- HgCdSTe (space group P3m1): DFT (LDA) (remark: without LO-TO splitting) maximum zone-center phonon frequency (no LO-TO splitting) 274 cm-1
- Ca2InMnO5 (space group Ima2, no. 46): DFT-r2SCAN magnetization M 0.4 μ_B/atom